{"formula": "amorphous InGaZnO4 of low density (5.53 g/cm³)", "case": "In atom (neighbours O at 2.07, 2.10, 2.11, 2.16, 2.20 and 2.48 Å; nearest metal Ga at 3.00 Å; 4.68 Å from the defect) at interstitial H (charge 0; as H on metal; nearest metals Zn at 1.8 Å, In at 2.4 Å, Zn at 2.5 Å, In at 2.9 Å and Ga at 3.2 Å)", "xc": "r²SCAN", "remark": "a learned potential made the glass; this method's Ga and In couplings were 30 to 70% too small in two measured radicals; the isotropic part lacks core polarization; this form is never the stable one in HSE06", "A_iso(¹¹⁵In) [MHz]": 12.8, "weakest principal hyperfine coupling to the indium-115 nucleus [MHz]": 7.1, "principal value of A(¹¹⁵In) with the second-largest magnitude [MHz]": 7.8, "A_max(¹¹⁵In) (hyperfine principal value of largest magnitude) [MHz]": 23.4}